Simulation summary

Q: What does HSE06 on r²SCAN geometries give for an O atom (bonded to 1 In, 1 Ga and 1 Zn; 3.28 Å from the defect) at an O vacancy holding one H (charge +1; as H on metal; the missing O was bonded to 2 In and 2 Ga; nearest metals Ga at 1.9 Å, In at 2.3 Å, Ga at 2.5 Å, In at 2.8 Å and Ga at 3.6 Å) in amorphous phase of In-Ga-Zn-O with 2:3:1 cation stoichiometry (remark: such values missed their lab check; a learned potential made the glass)?
A: The ¹⁷O quadrupolar coupling constant C_Q is 3.77 MHz.